Computed values

* AgIrS2 (No. 194): hybrid DFT (HSE06) calculated minimum direct band gap 2.12 eV, calculated E_gap with SO coupling 1.84 eV, calculated smallest same-k valence-to-conduction gap with SOC 2.08 eV
* FeB12H12 (No. 2): hybrid DFT (HSE06) calculated minimum direct band gap 3.40 eV